Simulation summary

formula, system, method, remark, "ETS(covered) − ETS(clean), both relative to the gas phase [eV]"
decomposition of surface-bound H2O to surface-bound OH and H on Mo(110) with 10.7 coadsorbed O atoms per nm², 1.12 nm² cell, rev-vdW-DF2, this method missed its lab check on clean surfaces' barriers; the layer has a lower arrangement that the search missed; counts from the reactant's rearranged layer, 0.29
reaction Ru(CH3C(O)CHC(CH2)O)(acac)2* → Ru(acac)2* + CH3C(O)CHC(CH2)O* on Ru(0001) precovered with 15.7 Si per nm², "1.59 nm² cell, acac: acetylacetonate", optB88-vdW//rev-vdW-DF2, the same calculation in rev-vdW-DF2 missed its lab check on clean surfaces' barriers; the search may have missed a lower arrangement of the layer; it binds differently on the clean surface; the clean surface's cell may differ in width, 0.81
reaction Ir(MeCp)(chd)* → Ir(cyclo[CH2CHCHCHCHCH])(MeCp)* + H* on Ir(111) precovered with 7.4 O per nm², "1.61 nm² cell, chd: 1,3-cyclohexadiene", r2SCAN+rVV10//rev-vdW-DF2, the same calculation in rev-vdW-DF2 missed its lab check on clean surfaces' barriers, -0.12
splitting of surface-bound HCl into chlorine and hydrogen adatoms on the (111) face of rhodium precovered with 6.0 nitrogen atoms per square nanometer, 1.01 nm² cell, r2SCAN+rVV10//rev-vdW-DF2, the same calculation in rev-vdW-DF2 missed its lab check on clean surfaces' barriers; the layer has a lower arrangement that the search missed; the layer rearranges into a lower form than its reference; the slab's lower magnetic state isn't used; the clean surface's value is doubtful, -0.15
reaction Cu(hfac)2* → Cu(CF3C(O)CC(CF3)O)(hfac)* + H* on Al-terminated θ-CuAl2(001) precovered with 15.9 Al per nm², "1.83 nm² cell, hfac: hexafluoroacetylacetonate", r2SCAN+rVV10//rev-vdW-DF2, "the same calculation in rev-vdW-DF2 missed its lab check on clean surfaces' barriers; only an estimate, as no saddle converged; it binds differently on the clean surface", 1.60